Computed values

WC gives AlRbS2 (space group #15) a calculated band gap of 3.20 eV. rev-vdW-DF2 gives LaSnO (space group P4/nmm) a calculated band gap of 0.00 eV. LDA predicts that the (110) surface of CdPb2SeTe2 (space group #12) (8.3-Å-thick slab) has a calculated band gap of 1.17 eV. HSE06 gives the (11-20) surface of AlNiPdHf (space group #187) (4.1-Å-thick slab) a calculated band gap of 0.00 eV.